PBEsol+D3(BJ) run on ordered In0.5Ga0.25Al0.25Sb (P3m1, no. 156) (remark: doubtful: it includes the strain energy of another functional's geometry) finished: energy of formation = 0.0 eV/atom
PET-MAD-S 1.6 (machine-learned potential) run on Ir3PtCu2Al10 (Amm2, no. 38) finished: energy of formation = -0.6 eV/atom
HSE06 run on CaRuPb2O6 (R3, no. 146), ordered R3 structure with 43% unlike-atom pairs (remark: doubtful: it includes the strain energy of another functional's geometry) finished: energy of formation = -1.3 eV/atom
r²SCAN run on ZrNb2Mn (P4/mmm, no. 123) finished: energy of formation = 0.1 eV/atom
PBEsol run on V3Mn4Ga (R-3m, no. 166) finished: energy of formation = -0.3 eV/atom
r²SCAN run on GdAgOSe (P4/nmm) finished: energy of formation = -2.1 eV/atom
HSE06 run on Sc3B2N5 (I-4m2) finished: energy of formation = -1.0 eV/atom
MACE-MPA-0 (machine-learned potential) run on ZrWCoSi2 (I-4m2, no. 119) finished: energy of formation = -0.4 eV/atom
r2SCAN+D3(BJ) run on InSbSeTe2 (R-3m, no. 166), ordered R-3m structure with 0% unlike-atom pairs finished: energy of formation = -0.3 eV/atom
PBEsol run on Sr4AuAg3 (Pmm2, no. 25) (remark: doubtful: it relaxed to a cell whose proportions differ from the given one's by over 8%) finished: energy of formation = -0.4 eV/atom
RPA@r2SCAN run on Mg2SiO4 (I4/mmm, no. 139) (remark: doubtful: it includes the strain energy of another functional's geometry) finished: energy of formation = -2.8 eV/atom; vs measured: Mg2SiO4 (olivine, Pnma): formation enthalpy = -508.2 kcal/mol (298 K)
PBEsol run on CaLaAgS2Se (Cmcm) finished: energy of formation = -1.6 eV/atom
HSE06 run on Ir2CdGa (Fm-3m, no. 225) finished: energy of formation = -0.2 eV/atom
BLYP run on Sr2In2Bi (Cmmm) finished: energy of formation = -0.6 eV/atom
PBEsol run on HfAlS2 (R-3m, no. 166) finished: energy of formation = -1.0 eV/atom
BEEF-vdW run on Mn2NiSn3 (Cmmm, no. 65) finished: energy of formation = 0.0 eV/atom
PBEsol run on ordered SnHgSe0.5Te1.5 (R-3m, no. 166) finished: energy of formation = -0.2 eV/atom
PET-MAD-S 1.6+D3(BJ) (machine-learned potential) run on Zn2Al2S2Se3 (P-3m1, no. 164) finished: energy of formation = -0.9 eV/atom
PET-OMat-S (machine-learned potential) run on Y2AsTe (R-3m, no. 166) finished: energy of formation = -1.5 eV/atom
MACE-MPA-0 (machine-learned potential) run on Ti9Hg3CN2 (P-3m1, no. 164) finished: energy of formation = -0.7 eV/atom
r2SCAN+D3(BJ) run on C7H5As (Pc, no. 7) finished: energy of formation = 0.3 eV/atom
HSE06 run on RhPdIn2 (Pm-3m, no. 221) (remark: doubtful: it includes the strain energy of another functional's geometry) finished: energy of formation = -0.7 eV/atom
HSE06 run on CsLi2Br3 (P-4m2, no. 115) finished: energy of formation = -1.8 eV/atom
PBEsol run on Ba2GaSe (Cmcm, no. 63) finished: energy of formation = -1.2 eV/atom